Calculated properties

Crystal & Symmetry & Case & Functional & Formation energy E$_{f}$ [eV] \\
\hline
LiSr4SiS4 & Pban & neutral S vacancy, S-rich & r2SCAN & 5.08 \\
orthorhombic BaNiO3 & Pnma & neutral O vacancy defect, O-rich conditions & r2SCAN+U & 1.64 \\